Calculated properties

r²SCAN predicts that monoclinic FrNb(PO4)2 [C2/m, monoclinic] has a heat of formation of -2.6 eV atom⁻¹.